Within DLPNO-CCSD(T)/CBS//B3LYP-D4 plus ωB97M-V/SMD solvation with no outer waters, the reaction [Cd(C2O4)(H2O)4] + C2O4²⁻ ⇌ [Cd(C2O4)2(H2O)2]²⁻ + 2 H2O in aqueous solution (ligand, in any protonation state: oxalate) (remark: the same calculation in ωB97M-V/SMD missed its lab check; the method's mean absolute error on like measurements is 9.5 log units) is found to have a log10 of the stability constant at 25 °C of 10.2.
[Ag(C3H4N2)(OH)](aq) + C3H3N2⁻(aq) ⇌ [Ag(C3H3N2)2]⁻(aq) + H2O (ligand, in any protonation state: imidazole) was studied in ωB97M-V/SMD//B3LYP-D4 with 12 explicit outer waters (remark: this method missed its lab check; the method's mean absolute error on like measurements is 2.5 log units), where its log10 of the stability constant at 25 °C equals 5.1 and its ΔG°_rxn(25 °C) equals -29.1 kJ/mol.
the aqueous equilibrium [Ce(H2O)9]⁴⁺ + Br⁻ ⇌ [CeBr(H2O)8]³⁺ + H2O was studied in r2SCAN-D4/SMD//B3LYP-D4 with no outer waters (remark: the same calculation in ωB97M-V/SMD missed its lab check; the method's mean absolute error on like measurements is 10.1 log units), where its log10 of the stability constant at 25 °C equals 9.1.
Within ωB97M-V/SMD//B3LYP-D4 with 12 explicit outer waters, the reaction [Ca(H2O)8]²⁺ + SO4²⁻ ⇌ [Ca(SO4)(H2O)7] + H2O in aqueous solution (ligand, in any protonation state: sulfate) (remark: this method missed its lab check; the method's mean absolute error on like measurements is 2.5 log units) is found to have a log10 of the stability constant at 25 °C of 4.0 and a ΔG°_rxn(25 °C) of -22.6 kJ/mol.
the complexation of [Cr(H2O)6]³⁺ by C2H4O7P2⁴⁻ in aqueous solution, forming [Cr(C2H4O7P2)(H2O)4]⁻ and releasing 2 H2O (ligand, in any protonation state: 1-hydroxyethane-1,1-diphosphonate) was studied in r2SCAN-D4/SMD//B3LYP-D4 with 12 explicit outer waters (remark: the same calculation in ωB97M-V/SMD missed its lab check; the method's mean absolute error on like measurements is 2.9 log units), where its log10 of the stability constant at 25 °C equals 23.5.
Within PBE0-D3(BJ)/SMD//B3LYP-D4 with no outer waters, [Ag(C2H3N3)(H2O)2]⁺(aq) + C2H3N3(aq) ⇌ [Ag(C2H3N3)2]⁺(aq) + 2 H2O (ligand, in any protonation state: 1,2,4-triazole) (remark: the same calculation in ωB97M-V/SMD missed its lab check; the method's mean absolute error on like measurements is 10.0 log units) is found to have a log10 of the stability constant at 25 °C of 5.0.
Within DLPNO-CCSD(T)/CBS//B3LYP-D4 plus ωB97M-V/SMD solvation with no outer waters, the substitution of C2H3O2⁻ for H2O in aqueous [Ir(H2O)6]³⁺ to form [Ir(C2H3O2)(H2O)5]²⁺ (ligand, in any protonation state: acetate) (remark: the same calculation in ωB97M-V/SMD missed its lab check; the method's mean absolute error on like measurements is 9.5 log units) is found to have a log10 of the stability constant at 25 °C of 18.2.
the complexation reaction [Sc(H2O)7]³⁺ + C6H4O2²⁻ = [Sc(C6H4O2)(H2O)4]⁺ + 3 H2O in water (ligand, in any protonation state: catecholate) was studied in ωB97M-V/C-PCM//B3LYP-D4 with no outer waters (remark: the same calculation in ωB97M-V/SMD missed its lab check), where its log10 of the stability constant at 25 °C equals 54.7.